Calculations on SiGe4 [R-3m] (-2% biaxial strain in the (11-20) plane) with hybrid DFT (HSE06) yield a volume of 22 Å³ per atom.

Calculations on Hf6ZrTiO2 [P4/mmm] with DFT (PBEsol) yield a calculated band gap of 0.0 eV.

With DFT (PBEsol), we obtain for CuAuLi8 [#88] (-1% biaxial strain in the (001) plane) a volume of 16 Å³ per atom.

With mBEEF, we obtain for Mn2Ge [P63/mmc] a net moment of 2.1 μB per atom.

With HSE06+D3(BJ), we obtain for C6H6N2O2Te [#2] (-1% biaxial strain in the (001) plane) a mean electron mass of 2.23 electron masses.

Calculations on Hf2RuPdP2 [#43] with MACE-MPA-0 (machine-learned potential) yield a volume of 18 Å³ per atom.

Calculations on Sc2Zn5In [Amm2] with DFT (PBEsol) yield an energy of formation of -0.3 eV per atom.

Calculations on ordered Mg0.25Zn0.75Se [#215] with DFT (r2SCAN) yield an elastic constant C44 of 36.02 GPa, a Poisson's ratio (Hill average) of 0.313, a longitudinal speed of sound in a polycrystal of 4.496 km/s, a transverse speed of sound in a polycrystal of 2.345 km/s and an elastic Debye temperature of 272.8 K.

With DFT (r2SCAN), we obtain for In2SSe2 [I41md] (at 2 GPa) an onset of strong absorption (10 per μm) of 3.041 eV, a reflectance at 589 nm of 20.12 %, a refractive index at 589 nm of 2.623, an extinction coefficient at 589 nm of 0.091, a refractive index at 193 nm of 1.813 and an extinction coefficient at 193 nm of 1.996.

Calculations on ScBiO3 [#164] with DFT (PBEsol) yield a hole mass (harmonic mean over directions) of 0.931 m_e.

Calculations on CO2-III with DFT (LDA) yield a mean electron mass of 0.77 electron masses.

Calculations on AuCu2GeTe4 [#121] with PET-MAD-S 1.6 (machine-learned potential) yield an elastic constant C44 of 30.06 GPa, a Poisson's ratio (Hill average) of 0.341, a longitudinal speed of sound in a polycrystal of 3.473 km/s, a transverse speed of sound in a polycrystal of 1.707 km/s and an elastic Debye temperature of 189.1 K.

With PET-OMat-S (machine-learned potential), we obtain for Pd6Se [#166] (+1% uniaxial strain along [1-100]) a volume of 16 Å³ per atom.

With DFT (PBEsol), we obtain for marcasite-type NiAs2 (+0.75% biaxial strain in the (001) plane) a density of states within about 0.2 eV of the Fermi level of 0.411 states/eV per atom, an energy relative to the unstrained cell of 0.942 meV/atom and a mean in-plane stress, positive in tension of 1.341 GPa.

With DFT (r2SCAN), we obtain for BaSi7P10 [#1] (+1.6% biaxial strain in the (001) plane) an energy relative to the unstrained cell of 4.533 meV/atom and a mean in-plane stress, positive in tension of 2.201 GPa.

With PET-OMat-S (machine-learned potential), we obtain for Ti3MoSi4C8 [#160] (at 1.5 GPa) a volume of 12 Å³ per atom.

Calculations on NaCaLuH6 [#174] (-0.8% biaxial strain in the (11-20) plane) with hybrid DFT (HSE06) yield a calculated smallest direct gap of 4.773 eV, an energy relative to the unstrained cell of 0.676 meV/atom and a mean in-plane stress, positive in tension of -1.012 GPa.

With HSE06+D3, we obtain for MgSc2SnO6 [#164] a calculated band gap of 2.1 eV.

With rVV10, we obtain for C10H12N2 [#14] (at 1 GPa) a mean electron mass of 1.32 electron masses.

With DFT (r2SCAN), we obtain for Al5P2AsSb2 [#44] a density of 3.520 g/cm³, a mean distance to the nearest neighbour of 2.473 Å, a lattice constant a of 4.096 Å, a lattice constant b of 4.097 Å, a lattice constant c of 28.97 Å and a mean distance from the Al site to its 4 nearest neighbours of 2.512 Å.

With DFT (r2SCAN), we obtain for MgCdSi2As4 [#82] a calculated smallest direct gap of 1.611 eV.

With hybrid DFT (HSE06), we obtain for Cu2CoAl3 [#123] a calculated band gap of 0.0 eV.

With DFT (PBEsol), we obtain for VNi2Zn3 [#123] (on the lattice of NbNi2Zn3) a calculated band gap of 0.0 eV.

With SCAN, we obtain for Li2TlAsS4 [#121] (+1.5% biaxial strain in the (100) plane) (remark: doubtful) a hole mass (harmonic mean over directions) of 0.555 m_e.

With DFT (LDA), we obtain for VSn2SSe5 [#156] (on the lattice of TaSn2SSe5) a net moment of 0.1 μB per atom.

With GAM, we obtain for YMnPdGe2 [#119] (on the lattice of YMnNiGe2) a density of states within about 0.2 eV of the Fermi level of 0.488 states/eV per atom, a spin polarisation near the Fermi level of -30.13 % and a largest spin moment on one atom of 3.669 μB.

Calculations on Cu4CdSi2S7 [#5] with DFT (PBEsol) yield a volume of 18 Å³ per atom.

With rev-vdW-DF2, we obtain for RaO10 [#123] a density of states within about 0.4 eV of the Fermi level of 0.953 states/eV per atom.

With HSE06+D3, we obtain for C9H9NO2 [#2] a calculated smallest direct gap of 4.099 eV.

With MEAM (force field), we obtain for ω-Ti (+1% uniaxial strain along [0001], other dimensions held) an energy relative to the unstrained cell of 0.580 meV/atom and a uniaxial stress, positive in tension of 1.383 GPa.

Calculations on Cd8S3Se4Te [#123] with DFT (PBEsol) yield a density of states within about 0.4 eV of the Fermi level of 0.237 states/eV per atom.

With MVS, we obtain for OsO4 [I-42m] a mean electron mass of 2.08 electron masses.